Simulation summary

CoRh2 [P-3m1, No. 164]; HSE06; total magnetic moment per atom 0.89 μB/atom